DFT results

According to optB88-vdW//r2SCAN+rVV10, H2 adsorbed on Ru(C$_{6}$H$_{6}$)(chd)-exposed amorphous TiO$_{2}$ (4.1 OH·nm⁻²) carrying O-Ru(C$_{6}$H$_{6}$)(chd·H)* from reaction with O-H* (1.46 nm² supercell) (remark: not checked against measurements; one patch of a glass that a learned potential made) has a molecular adsorption energy (negative if bound) of -0.13 eV.
According to optB88-vdW//r2SCAN+rVV10, bis(acetylacetonato)dioxomolybdenum adsorbed on a full inhibitor layer of acetic acid (bound by AcOH → C2H3O2* + ½ H2; 7.4 per nm²) on bare W(110) (1.48 nm² cell) (remark: not checked against measurements) has a molecular adsorption energy (negative if bound) of -1.01 eV.